Computed values

Formula, Space group, System, Method, Remark, Result
Au7Bi, Fm-3m, "neutral interstitial hydrogen (H_{i}), cell size N_atoms = 32", HSE06 hybrid DFT, -, DOS near EF (about ±0.4 eV) 0.257 states/eV per atom
Nb6Zn7, R-3m, "indium incorporated on the zinc sublattice (In_{Zn}) (6-fold site), sublattice concentration 1/28", OFR2, -, DOS near EF (about ±0.4 eV) 0.629 states/eV per atom
Ba3SrMg8, P3m1, "neutral strontium-on-barium antisite (Sr_{Ba}) (next to 3 Ba, 12 Mg and 1 Sr), cell size N_atoms = 36", SCAN, -, DOS near EF (about ±0.4 eV) 0.759 states/eV per atom
PdCu5Zn6, C2/m, "In substituting for Zn (next to 6 Cu, 2 Pd and 4 Zn), 1 in 18", DFT-LDA, -, DOS near EF (about ±0.4 eV) 0.249 states/eV per atom
Sr6RhGa2, P31m, "neutral strontium vacancy defect (Vac_{Sr}) (11-fold site), cell size N_atoms = 27", HSE06 hybrid DFT, -, DOS near EF (about ±0.4 eV) 0.566 states/eV per atom
Pd5Au4Ag2, P-1, "platinum incorporated on the silver sublattice (Pt_{Ag}), sublattice concentration 1/6", SG4, -, DOS near EF (about ±0.4 eV) 0.878 states/eV per atom
TaW4N5, Cm, "molybdenum incorporated on the tungsten sublattice (Mo_{W}) (site 1 of 2), sublattice concentration 1/12", DFT (PBEsol), -, DOS near EF (about ±0.4 eV) 0.450 states/eV per atom
SrCa2Cr3Ni3P6, F222, -, WC, -, DOS near EF (about ±0.4 eV) 0.642 states/eV per atom
Ti3VGeSi7, P2, "neutral silicon vacancy defect (Va_{Si}) (site 6 of 7), cell size N_atoms = 36", MS-PBEl, -, DOS near EF (about ±0.4 eV) 0.409 states/eV per atom
HfTa2TiO8, Cm, "neutral oxygen vacancy defect (Vac_{O}) (site 7 of 8), cell size N_atoms = 36", DFT (PBEsol), "doubtful: the average over energy may be far from the value at the Fermi level itself, and can even change the other way", DOS near EF (about ±0.4 eV) 0.289 states/eV per atom
Ca2CoNiN2, Pmmm, -, HSE06 hybrid DFT, "doubtful: the cells may be in different spin or electronic states, so their differences needn't come from the stated change", DOS near EF (about ±0.4 eV) 0.324 states/eV per atom
Ti4InSnC2, P-6m2, "neutral titanium-on-indium antisite (Ti_{In}), cell size N_atoms = 32", HISS, -, DOS near EF (about ±0.4 eV) 0.348 states/eV per atom
IrO2, Pa-3, "Pd substituting for Ir, 1 in 16", MS-PBEl, -, DOS near EF (about ±0.4 eV) 0.600 states/eV per atom
A15 Nb3Al, Pm-3n, "rhodium incorporated on the aluminum sublattice (Rh_{Al}), sublattice concentration 1/8", MS1, -, DOS near EF (about ±0.4 eV) 1.105 states/eV per atom
Au4InBiSb2, I4/mmm, "As substituting for Bi, 1 in 4", r2SCAN meta-GGA, -, DOS near EF (about ±0.4 eV) 0.443 states/eV per atom
Ga2NAs, Pm, "carbon incorporated on the nitrogen sublattice (C_{N}) (site 3 of 3), sublattice concentration 1/6", DFT-LDA, -, DOS near EF (about ±0.4 eV) 0.103 states/eV per atom
TaTiCo4Al10, C2/m, -, OFR2, -, DOS near EF (about ±0.4 eV) 0.597 states/eV per atom
Ta6NbMo, Cmmm, "neutral interstitial carbon (C_{i}), cell size N_atoms = 32", r2SCAN meta-GGA, -, DOS near EF (about ±0.4 eV) 1.037 states/eV per atom
famatinite Cu3SbS4, I-42m, -, r2SCAN+SOC, -, DOS near EF (about ±0.4 eV) 0.243 states/eV per atom
BaBi4O6Cl2, I4/mmm, "iodine incorporated on the chlorine sublattice (I_{Cl}), sublattice concentration 1/4", HSE03, -, DOS near EF (about ±0.4 eV) 0.105 states/eV per atom
C2SiGe5, Pm, -, HSE06 hybrid DFT, -, DOS near EF (about ±0.4 eV) 0.025 states/eV per atom
C11b Cr2Al, -, -, LAK, -, DOS near EF (about ±0.4 eV) 0.684 states/eV per atom
CoCuIn, Cmcm, -, r2SCAN meta-GGA, -, DOS near EF (about ±0.4 eV) 0.523 states/eV per atom; maximum site-projected spin moment 1.751 μB
La6CoTe2, P31m, -, DFT-LDA, -, DOS near EF (about ±0.4 eV) 1.021 states/eV per atom